Computed values

Compound & Space group & System & Functional & Remark & Result \\
\hline
TiZrClF$_{5}$ & I4mm & - & vdW-DF-C09 & not the ground state; doubtful: it includes the strain energy of another functional's geometry & enthalpy of mixing ΔH$_{mix}$ from the Fm$\bar{3}$m end members ZrTiF$_{6}$ and ZrTiCl$_{6}$ 25.53 meV/atom \\
ordered Ga$_{0.5}$Al$_{0.5}$N & R3m & - & r2SCAN meta-GGA & without LO-TO splitting & highest optical phonon frequency at Γ 728 1/cm \\
GaRu$_{3}$ & Fm$\bar{3}$m & at the lattice parameters of Fe$_{3}$Ga & DFT (PBEsol) & - & lowest optical phonon frequency at Γ (imaginary shown as negative) 284.2 1/cm \\
AlPtLaSi$_{2}$ & I4mm & - & SCAN+rVV10 & - & DOS near E$_{F}$ (about ±0.2 eV) 0.323 states/eV per atom \\
In$_{2}$S$_{2}$Te & R3m & - & DFT-LDA & - & DOS near E$_{F}$ (about ±0.2 eV) 0.267 states/eV per atom \\
hexagonal barium bromide & - & uniaxially strained by -1.5% along [1$\bar{1}$00] & PBE0 & - & calculated direct band gap 5.705 eV \\
Pb5SSe3Te & I4mm & - & HSE06 hybrid DFT & - & cell length a 4.390 angstrom; c 31.42 angstrom; density 7.857 g/cm³; average nearest-neighbour interatomic distance 2.946 angstrom; smallest first-neighbour distance of tellurium 3.136 angstrom; maximum first-shell Te–neighbour separation r$_{max}$ 3.397 angstrom \\
Li$_{2}$NaAs & R3m & - & DFT (PBEsol) & - & lowest optical phonon frequency at Γ (imaginary shown as negative) 103.4 1/cm; lattice thermal conductivity (κ$_{xx}$ + κ$_{yy}$ + κ$_{zz}$)/3 at 300 K 2.183 W m-1 K-1; phonon thermal conductivity κ$_{ph}$ in the plane normal to c at 300 K 2.573 W m-1 K-1; κ$_{L}$ along the c axis at 300 K 1.402 W m-1 K-1; direction-averaged lattice contribution to the thermal conductivity at 300 K with every element isotopically pure 2.187 W m-1 K-1 \\